Calculated properties

monoclinic hafnium oxide, Sn-O pair (Sn_Hf–Oᵢ), charge -1, spin 1/2, about C1 symmetry, nucleus: Hf with 7 O at 2.04 to 2.25 Å, 3.19 Å from the atom with the most spin by r2SCAN on HSE06 geometries (remark: this charge is never the stable one) => Voronoi atomic spin population ρ -0.005 electrons
4H-silicon carbide [P6₃mc, #186], Si-site vanadium paired with interstitial C, 4H polytype, charge +1, spin 1, on the quasi-cubic site of Si, about C3v symmetry, nucleus: V with 5 C at 1.75 to 2.24 Å and 3 Si at 2.58 Å, part of the defect and with the most spin by DD-PBE0 on HSE06 geometries (remark: the ground state is unsure) => Voronoi atomic spin population ρ 0.898 electrons
silicon (Si), Au-Fe pair (Au_Si–Feᵢ), charge 0, spin 3/2, about Cs symmetry, nucleus: Si with 3 Si at 2.33 to 2.34 Å, 1 Au at 2.42 Å and 1 Fe at 2.91 Å, 2.91 Å from the atom with the most spin by HSE06 hybrid DFT => Voronoi atomic spin population ρ 0.029 electrons, local s-channel spin population (PAW-sphere projection) 0.006 electrons, p contribution to the site's PAW-sphere spin magnetisation 0.011 electrons
rutile tin dioxide, Sn-site Mn (Mn_Sn), charge -1, spin 2, about C2h symmetry, nucleus: Sn with 6 O at 2.06 to 2.10 Å, 3.66 Å from the atom with the most spin, mean of 2 alike by r2SCAN on HSE06 geometries => Voronoi atomic spin population ρ 0.002 electrons
hexagonal lanthanum oxide [P3̄m1, #164], La-site Co (Co_La), charge +2, spin 3, about Cs symmetry, nucleus: La with 7 O at 2.32 to 2.77 Å, 3.38 Å from the atom with the most spin, mean of 2 alike by PBEsol on HSE06 geometries (remark: a lower, rearranged state exists; not a gapped ground state in this method) => Voronoi atomic spin population ρ 0.007 electrons
HZO (HfZrO₄) [Pc, #7], F-Ti pair (F_O–Ti_Hf), polar orthorhombic phase, Hf and Zr in alternate (001) planes, charge -1, spin 1, on the O site with 2 Hf and 1 Zr at a mean 2.11 Å, about C1 symmetry, nucleus: Ti with 6 O at 2.16 to 2.40 Å and 1 F at 2.19 Å, part of the defect and with the most spin by DD-PBE0 on HSE06 geometries => Voronoi atomic spin population ρ 1.625 electrons
baddeleyite (zirconia), C-Ti pair (C_O–Ti_Zr), charge +1, spin 1/2, on the O site with 3 Zr at a mean 2.09 Å, about C1 symmetry, nucleus: Zr with 7 O at 2.03 to 2.38 Å, 3.16 Å from the atom with the most spin by HSE06 hybrid DFT (remark: this charge is never the stable one) => Voronoi atomic spin population ρ 0.018 electrons, local s-channel spin population (PAW-sphere projection) 0.002 electrons, p contribution to the site's PAW-sphere spin magnetisation 0.001 electrons, d contribution to the site's PAW-sphere spin magnetisation 0.012 electrons